Calculations on Cl on O's site in SrVO2(SeO3)F in Pbca (site 8c at 0.13 0.61 0.39) with r2SCAN with HSE06 band edges yield a number of singly occupied orbitals in the +1 charge state of 0.00, a number of singly occupied orbitals in the 0 charge state of 1 and a number of singly occupied orbitals in the -1 charge state of 0.00. Calculations on an O vacancy defect in Li₆Nb₂O₇ in P-1, triclinic (2i position, fractional coordinates 0.0, 0.48, 0.23) with r2SCAN with HSE06 band edges (remark: further charges may be stable; By its imaginary polar vibration the perfect crystal would distort at 0 K, and these numbers are for the undistorted form) yield a number of singly occupied orbitals in the +2 charge state of 0.00, a number of singly occupied orbitals in the 0 charge state of 0.00 and a number of singly occupied orbitals in the -1 charge state of 1. With r2SCAN+rVV10 with HSE06 band edges, we obtain for N on the Se site in Mg₄TeSe₃ in R3m, rhombohedral (at (0, 0, 0.06), Wyckoff 3a) a number of singly occupied orbitals in the 0 charge state of 1 and a number of singly occupied orbitals in the -1 charge state of 0.00. Calculations on W on the Sb site in monoclinic Sr₂ScSbO₆ with r2SCAN with HSE06 band edges (remark: further charges may be stable) yield a number of singly occupied orbitals in the +1 charge state of 0.00, a number of singly occupied orbitals in the 0 charge state of 1 and a number of singly occupied orbitals in the -1 charge state of 2. Calculations on O on the Cl site in antifluorite potassium hexachloroplatinate with r2SCAN+rVV10 with HSE06 band edges yield a number of singly occupied orbitals in the +1 charge state of 2, a number of singly occupied orbitals in the 0 charge state of 1 and a number of singly occupied orbitals in the -1 charge state of 0.00. With r2SCAN with HSE06 band edges, we obtain for Li on the Mg site in CaFe2O4-type magnesium aluminate (remark: further charges may be stable) a number of singly occupied orbitals in the 0 charge state of 1 and a number of singly occupied orbitals in the -1 charge state of 0.00. Calculations on Li on the Zn site in Zn₂SnO₄ (zinc orthostannate) in P4₁22, tetragonal (at (0, 0.22, 0), Wyckoff 4a) with r2SCAN with HSE06 band edges yield a number of singly occupied orbitals in the +1 charge state of 0.00, a number of singly occupied orbitals in the 0 charge state of 1 and a number of singly occupied orbitals in the -1 charge state of 0.00. Calculations on an Y vacancy defect in Y₄Al₂O₉ (YAM) in P2₁/c, monoclinic (Wyck. 4e, frac. coords [0.34, 0.13, 0.94]) with r2SCAN with HSE06 band edges (remark: further charges may be stable) yield a number of singly occupied orbitals in the +2 charge state of 1, a number of singly occupied orbitals in the +1 charge state of 0.00, a number of singly occupied orbitals in the -2 charge state of 1 and a number of singly occupied orbitals in the -3 charge state of 0.00. With r2SCAN with HSE06 band edges, we obtain for Cl on the O site in GaAl₇O₁₂ in R-3, rhombohedral (site (0.0, 0.16, 0.25), multiplicity 18, Wyckoff letter f) a number of singly occupied orbitals in the +1 charge state of 0.00, a number of singly occupied orbitals in the 0 charge state of 1 and a number of singly occupied orbitals in the -1 charge state of 0.00. With r2SCAN with HSE06 band edges, we obtain for Sb on the Sn site in chalcopyrite BeSnP₂ a number of singly occupied orbitals in the +1 charge state of 0.00, a number of singly occupied orbitals in the 0 charge state of 1 and a number of singly occupied orbitals in the -1 charge state of 0.00. Calculations on a S vacancy defect in La₃BeAlS₇ in P6₃, hexagonal (Wyckoff position 6c at (0.11, 0.59, 0.28)) with r2SCAN with HSE06 band edges (remark: further charges may be stable) yield a number of singly occupied orbitals in the +2 charge state of 0.00, a number of singly occupied orbitals in the +1 charge state of 1 and a number of singly occupied orbitals in the 0 charge state of 0.00. Calculations on Al on the Ge site in trigonal potassium hexafluorogermanate with r2SCAN with HSE06 band edges (remark: further charges may be stable) yield a number of singly occupied orbitals in the 0 charge state of 1 and a number of singly occupied orbitals in the -1 charge state of 0.00. Calculations on a Cu vacancy defect in 3R-copper scandium oxide with r2SCAN with HSE06 band edges yield a number of singly occupied orbitals in the 0 charge state of 1 and a number of singly occupied orbitals in the -1 charge state of 0.00. With r2SCAN with HSE06 band edges, we obtain for an Ag antisite on the Ga site in chalcopyrite silver gallium selenide (remark: further charges may be stable) a number of singly occupied orbitals in the 0 charge state of 2, a number of singly occupied orbitals in the -1 charge state of 1 and a number of singly occupied orbitals in the -2 charge state of 0.00. With r2SCAN with HSE06 band edges, we obtain for an O vacancy defect in orthorhombic scandium molybdate (8d: 0.24, 0.32, 0.49) (remark: further charges may be stable) a number of singly occupied orbitals in the +2 charge state of 0.00, a number of singly occupied orbitals in the +1 charge state of 1 and a number of singly occupied orbitals in the 0 charge state of 0.00. Calculations on a Bi antisite on the Ag site in AgBi₃O₂(PO₄)₂ in P1, triclinic with r2SCAN with HSE06 band edges (remark: further charges may be stable) yield a number of singly occupied orbitals in the +2 charge state of 0.00 and a number of singly occupied orbitals in the +1 charge state of 1. Calculations on Al on the Ge site in ZnBeGe₂N₄ in I-4, tetragonal (2d position, fractional coordinates 0, 0.5, 0.75) with r2SCAN with HSE06 band edges (remark: further charges may be stable) yield a number of singly occupied orbitals in the 0 charge state of 1 and a number of singly occupied orbitals in the -1 charge state of 0.00. With r2SCAN+rVV10 with HSE06 band edges, we obtain for a Te vacancy defect in Mg₂TeS in P3m1, trigonal (remark: further charges may be stable) a number of singly occupied orbitals in the +2 charge state of 0.00, a number of singly occupied orbitals in the +1 charge state of 1 and a number of singly occupied orbitals in the 0 charge state of 0.00. Calculations on N on the S site in ZnP₂S₆ in C2/c, monoclinic (site (0.15, 0.44, 0.58), multiplicity 8, Wyckoff letter f) with r2SCAN with HSE06 band edges (remark: further charges may be stable) yield a number of singly occupied orbitals in the 0 charge state of 1 and a number of singly occupied orbitals in the -1 charge state of 0.00. With r2SCAN with HSE06 band edges, we obtain for Li on the Mg site in MgSiAsP in I2₁2₁2₁, orthorhombic a number of singly occupied orbitals in the 0 charge state of 1 and a number of singly occupied orbitals in the -1 charge state of 0.00. Calculations on a Sn vacancy defect in MgSnN₂ (magnesium tin nitride) in Pna2₁, orthorhombic with r2SCAN with HSE06 band edges yield a number of singly occupied orbitals in the +3 charge state of 1, a number of singly occupied orbitals in the +2 charge state of 0.00, a number of singly occupied orbitals in the +1 charge state of 1 and a number of singly occupied orbitals in the 0 charge state of 0.00. With r2SCAN with HSE06 band edges, we obtain for a native O interstitial in Rh2O3(II)-type indium oxide a number of singly occupied orbitals in the +2 charge state of 0.00, a number of singly occupied orbitals in the +1 charge state of 1 and a number of singly occupied orbitals in the 0 charge state of 0.00. Calculations on F on O's site in Dy2OS2 in Pnma with r2SCAN with HSE06 band edges (remark: further charges may be stable) yield a number of singly occupied orbitals in the +1 charge state of 0.00 and a number of singly occupied orbitals in the 0 charge state of 1. With r2SCAN with HSE06 band edges, we obtain for Al on the Mg site in CuMg₂GaS₄ in I-42m, tetragonal (remark: further charges may be stable) a number of singly occupied orbitals in the +1 charge state of 0.00 and a number of singly occupied orbitals in the 0 charge state of 1.